Simulation summary

crystal & space group & theory & bulk modulus B [GPa] \\
\hline
Co2 Pt1 Rh1 & R$\bar{3}$m & MACE-MPA-0 (machine-learned potential) & 228 \\
Al3 Ga2 In1 N6 & P31m & DFT-r2SCAN & 193 \\